Calculated properties

Q: What does DFT (LDA) give for Sn at the Si position (Sn_Si) (site 2 of 2) in beta-B3Si (1/8 substitution) (remark: doubtful: it includes the strain energy of another functional's geometry)?
A: The energy of substitution is 0.92 eV.

Q: What does PET-OMat-S (machine-learned potential) give for Sn at the Al position (Sn_Al) (site 1 of 2) in Ba2Al3 (space group P-1) (1/18 substitution)?
A: The energy of substitution is -0.57 eV.